When (O2)_i in low-density a-InGaZnO4 (ρ = 5.53 g cm⁻³) (site: beside a void, form at q = 0: triplet O2, metal bonds: none on either O) is calculated with DD-PBE0 (remark: a learned potential made the glass; not checked against measurements, and a related check on crystals missed; one site in one model), the (0/-2) defect level below the bottom of the conduction band is 0.43 eV, the (0/-1) defect level below the bottom of the conduction band is 0.61 eV and the (-1/-2) defect level below the bottom of the conduction band is 0.25 eV.